First-principles data

bare Cu(111) surface, reaction [C6H6N]* + Ru(dmpd)2 → dmpd* + [C6H6N]Ru(dmpd) (Ru(dmpd)2 = bis(2,4-dimethylpentadienyl)ruthenium) at a full inhibitor layer of aniline (bound by aniline → C6H6N* + ½ H2; 5.4 per nm²), 1.48 nm² supercell, gas pressure 10 Pa by transition-state theory on optB88-vdW//r²SCAN+rVV10 (remark: not checked against measurements; a surface atom is drawn up, over an unknown barrier; an inhibitor lifts off the surface, over an unknown barrier; from a constrained structure, not a true saddle; the final products' energy is unknown; with estimated vibrations) => log10 of the net rate per site in s⁻¹, ignoring competing reactions (150 °C) -28.0, log10 of the net rate per site in s⁻¹, ignoring competing reactions (250 °C) -22.8, log10 of the net rate per site in s⁻¹, ignoring competing reactions (350 °C) -19.2
a-HfO₂ with a surface OH coverage of 6.7 per nm², reaction HfCl4 → HfCl3* + Cl* at a full inhibitor layer of FC6H4NH2 (bound by FC6H4NH2 + OH* → C6H5NF* + H2O; 3.3 per nm²), less one molecule per cell,, 1.19 nm² supercell, gas pressure 10 Pa by transition-state theory on r²SCAN+rVV10 (remark: not checked against measurements; one patch of a glass that a learned potential made; the product can fall back, so it assumes a further step that takes 1 s; with estimated vibrations) => log10 of the net rate per site in s⁻¹, ignoring competing reactions (150 °C) -10.8, log10 of the net rate per site in s⁻¹, ignoring competing reactions (250 °C) -8.6, log10 of the net rate per site in s⁻¹, ignoring competing reactions (350 °C) -7.1
bare TiN(100), reaction [C5H7O2]* + Ru(cymene)(chd) → [C5H7O2]Ru(cymene)* + chd (Ru(cymene)(chd) = (1,3-cyclohexadiene)(p-cymene)ruthenium) at a full inhibitor layer of acetylacetone (enol) (bound by Hacac → C5H7O2* + ½ H2; 3.4 per nm²), 1.78 nm² cell, gas at 10 Pa by transition-state theory on r²SCAN+rVV10 (remark: not checked against measurements; from a constrained structure, not a true saddle; its electronic state is in doubt; the final products' energy is unknown; with estimated vibrations) => log10 of the net rate per site in s⁻¹, ignoring competing reactions (150 °C) -58.7, log10 of the net rate per site in s⁻¹, ignoring competing reactions (250 °C) -48.0, log10 of the net rate per site in s⁻¹, ignoring competing reactions (350 °C) -40.6
bare Ru(0001), reaction [C5H14NSi]* + Ru(EtCp)2 → EtCp* + [C5H14NSi]Ru(EtCp)* (Ru(EtCp)2 = bis(ethylcyclopentadienyl)ruthenium) at a full inhibitor layer of (dimethylamino)trimethylsilane (bound by SiMe3(NMe2) → SiC5H14N* + ½ H2; 1.9 per nm²), 1.57 nm² cell, gas at 10 Pa by transition-state theory on optB88-vdW//r²SCAN+rVV10 (remark: not checked against measurements; from a constrained structure, not a true saddle; the final products' energy is unknown; with estimated vibrations) => log10 of the net rate per site in s⁻¹, ignoring competing reactions (150 °C) -47.2, log10 of the net rate per site in s⁻¹, ignoring competing reactions (250 °C) -38.5, log10 of the net rate per site in s⁻¹, ignoring competing reactions (350 °C) -32.5
bare W(110), reaction MoOCl4 → MoOCl3* + Cl* at a full inhibitor layer of aniline (bound by aniline → C6H6N* + ½ H2; 2.7 per nm²), 1.48 nm² cell, gas at 10 Pa by transition-state theory on r²SCAN+rVV10 (remark: not checked against measurements; with estimated vibrations) => log10 of the net rate per site in s⁻¹, ignoring competing reactions (250 °C) -14.3, log10 of the net rate per site in s⁻¹, ignoring competing reactions (400 °C) -8.2, log10 of the net rate per site in s⁻¹, ignoring competing reactions (550 °C) -4.3
a-SiO₂ with a surface OH coverage of 4.1 per nm², reaction O-H* + Cu(hfac)2 → O-Cu(hfac)* + Hhfac (Cu(hfac)2 = bis(hexafluoroacetylacetonato)copper) at a full inhibitor layer of (dimethylamino)trimethylsilane (bound by SiMe3(NMe2) + H* → SiC3H9* + C2H7N; 2.8 per nm²), 1.45 nm² supercell, gas pressure 10 Pa by transition-state theory on HSE06-D3(BJ)//r²SCAN+rVV10 (remark: not checked against measurements; crowded by its periodic images; one patch of a glass that a learned potential made; the slab has a lower form; with estimated vibrations) => log10 of the net rate per site in s⁻¹, ignoring competing reactions (150 °C) -22.0, log10 of the net rate per site in s⁻¹, ignoring competing reactions (250 °C) -18.4, log10 of the net rate per site in s⁻¹, ignoring competing reactions (350 °C) -15.9